r²SCAN+rVV10 with HSE06 band edges gives KErTe2(10-14) grown on CuGaSe2(110) (remark: 4f levels left out) a valence offset (film less substrate) of 0.628 eV and a conduction offset (film less substrate) of 0.911 eV. r²SCAN+rVV10 with HSE06 band edges predicts that Imma BaPbO3(121) on Fm-3m BaF2(110) has a valence offset (film less substrate) of 3.07 eV and a conduction offset (film less substrate) of -5.25 eV. r²SCAN+rVV10 with HSE06 band edges gives CeO2(110) grown on cubic ZnS(110) a valence offset (film less substrate) of -1.83 eV and a conduction offset (film less substrate) of -1.75 eV. r²SCAN+rVV10 with HSE06 band edges predicts that AlSb(110) grown on LiO(11-20) has a valence offset (film less substrate) of 2.85 eV and a conduction offset (film less substrate) of 0.0471 eV. r²SCAN+rVV10 with HSE06 band edges predicts that SrHfO3(001) grown on SnO2(100) has a valence offset (film less substrate) of 0.290 eV and a conduction offset (film less substrate) of 3.18 eV. r²SCAN+rVV10 with HSE06 band edges predicts that I4/mmm Pr2O2Te(101) on Fm-3m HfO2(111) (remark: 4f levels left out) has a valence offset (film less substrate) of 4.37 eV and a conduction offset (film less substrate) of 1.18 eV. r²SCAN+rVV10 with HSE06 band edges predicts that SnO(001) grown on Ga2AsP(112) [zincblende (110)], coincidence cell 4 has a valence offset (film less substrate) of 0.718 eV and a conduction offset (film less substrate) of -0.800 eV. r²SCAN+rVV10 with HSE06 band edges predicts that Pca21 HfO2(110) on Cmcm Gd3NbO7(100) (remark: 4f levels left out) has a valence offset (film less substrate) of -0.767 eV and a conduction offset (film less substrate) of 1.01 eV. r²SCAN+rVV10 with HSE06 band edges predicts that P3m1 CuScS2(11-20) on Fd-3m Si(111) has a valence offset (film less substrate) of -0.725 eV and a conduction offset (film less substrate) of 0.00784 eV. r²SCAN+rVV10 with HSE06 band edges gives P4/nmm BiOF(001) on F-43m ZnTe(100) a valence offset (film less substrate) of -3.01 eV and a conduction offset (film less substrate) of -0.846 eV. r²SCAN+rVV10 with HSE06 band edges gives BP(100) grown on AgCl(100), coincidence cell 2 a valence offset (film less substrate) of 1.12 eV and a conduction offset (film less substrate) of 0.715 eV. r²SCAN+rVV10 with HSE06 band edges predicts that R-3m KTbS2(10-14) on F-43m SiGe(110) (remark: 4f levels left out) has a valence offset (film less substrate) of -1.83 eV and a conduction offset (film less substrate) of 0.303 eV. r²SCAN+rVV10 with HSE06 band edges predicts that Sr3SiO(100) grown on ZnTe(110) has a valence offset (film less substrate) of 0.974 eV and a conduction offset (film less substrate) of -0.377 eV. r²SCAN+rVV10 with HSE06 band edges predicts that hexagonal GaN(10-10) grown on Mg2NF(101) has a valence offset (film less substrate) of 0.252 eV and a conduction offset (film less substrate) of -0.221 eV. r²SCAN+rVV10 with HSE06 band edges gives cubic CdS(110) grown on OsSb2(010) a valence offset (film less substrate) of -1.11 eV and a conduction offset (film less substrate) of 0.116 eV. r²SCAN+rVV10 with HSE06 band edges gives R-3m B6O(01-12) on P63mc ZnO(11-20) a valence offset (film less substrate) of 1.80 eV and a conduction offset (film less substrate) of 2.08 eV.